Computed values

Compound, Space group, Case, Theory, Standard deviation of the carbon adsorption energy over the BEEF-vdW ensemble [eV], Standard deviation of the oxygen adsorption energy over the BEEF-vdW ensemble [eV], BEEF-vdW ensemble standard deviation of E_ads(C) − E_ads(O) [eV]
Ir2La2Si(11-1) surface, C2/c, slab: large, the study of adsorption in BEEF-vdW (on RPBE's structures), 0.24, 0.46, 0.62